With r²SCAN+rVV10, we obtain for rhombohedral FIrS (R-3m, rhombohedral) a formation energy of -0.97 eV per atom. Calculations on cubic Cu2PdPt (Fm-3m, cubic) with r2SCAN yield a formation energy of -0.13 eV per atom. With r2SCAN, we obtain for tetragonal Ba2FeMnO12Sr2Ta2 (P-4m2, tetragonal) a formation energy of -2.96 eV per atom. With r²SCAN+rVV10, we obtain for hexagonal CuPPd (P-62m, hexagonal) a net magnetic moment of 0.00 μB per atom. Calculations on rhombohedral Cs2HgP (R-3m, rhombohedral) with r²SCAN+rVV10 yield a volume of 38.9 Å³ per atom. Calculations on triclinic CCl7Tc (P-1, triclinic) with r²SCAN+rVV10 yield a calculated band gap of 1.60 eV. Calculations on trigonal Cr2Mo4O9 (P-3, trigonal) with r²SCAN+U yield a formation energy of -2.07 eV per atom. Calculations on Ruddlesden-Popper Ba2O4Zr (I4/mmm, tetragonal) with r2SCAN yield a formation energy of -3.38 eV per atom. With r2SCAN, we obtain for hexagonal Hg2La (P6/mmm, hexagonal) a net magnetic moment of 0.07 μB per atom. With r2SCAN, we obtain for GaGe3N5 (P63/m) a volume of 12.0 Å³ per atom. Calculations on monoclinic InSb4ScSr3 (C2/m, monoclinic) with r2SCAN yield a formation energy of -1.00 eV per atom. With r2SCAN, we obtain for Ca3RhBi3 (P-6m2) (remark: the magnetic order is undecided) a lead of parallel spins over the best other order of 4 meV per magnetic atom. Calculations on tetragonal AlIn5Nb (P4/mbm, tetragonal) with r2SCAN yield a volume of 24.4 Å³ per atom. With r2SCAN, we obtain for A15 triniobium aluminide(321) surface (Pm-3n, cubic) a surface energy of 2.27 J/m². Calculations on hexagonal Cu5MnO13Sc6 (P-6m2, hexagonal) with r²SCAN+U (remark: the magnetic order is undecided) yield a net magnetic moment of 0.00 μB per atom. Calculations on orthorhombic BO4PbSc (Pnma, orthorhombic) with r²SCAN+U+rVV10 yield a net magnetic moment of 0.00 μB per atom.